Calculated properties

| compound | space group | case | theory | remark | result |
|---|---|---|---|---|---|
| VTa7C8 | P-1 | nitrogen on the carbon site (N_{C}) (site 4 of 4), 1/16 substitution | HSE06 | - | density of electronic states g(E) within roughly 0.4 eV on either side of the Fermi level 0.263 states/eV per atom |
| Pb5SSe2Te2 | I4mm | - | LDA | - | electron effective mass m* 1.02 m₀ |
| CuHg2AlSe4 | I-4 | In substituting for Hg (site 1 of 2), 1 in 8 | r2SCAN | - | computed gap between the highest occupied and lowest unoccupied levels 0.000 eV |
| Th2K3Rb5Se8 | P1 | - | HSE06 | - | mean nearest-neighbour (NN) distance of rubidium for a coordination number of 4 3.363 angstrom |
| CuNiNb6 | I4/mmm | - | SevenNet-l3i5 (machine-learned potential) | doubtful: it relaxed to a cell whose proportions differ from the given one's by over 8% | C44 41.15 GPa; ν_VRH 0.395; longitudinal acoustic velocity (polycrystalline average) 5.274 km/s; transverse acoustic velocity v_T in polycrystalline form 2.195 km/s; Θ_D (elastic) 288.6 K |
| Ga2Mg2Ca2Sr (11-20) surface | R-3m | 4.8 Å thick film | BEEF-vdW | - | density of electronic states g(E) within roughly 0.2 eV on either side of the Fermi level 0.831 states/eV per atom |
| Y3CBi (1 0 0) surface | P4/mbm | 10.3 Å thick film | r2SCAN | - | WF 2.85 eV |
| In5N3As2 | R-3m | (11-20) surface, 3.5 Å film | HSE06 | - | computed VBM–CBM gap 1.07 eV |